IrLa₄O₇ [C2/m, No. 12], 2 GPa
functional: DFT (r2SCAN)
longest O bond length in the first coordination shell: 2.520 Å
volume change: -1.597 %

ReZrSe4 [Cmmm]
functional: DFT-PBEsol
atomic volume: 23.2 A^3/atom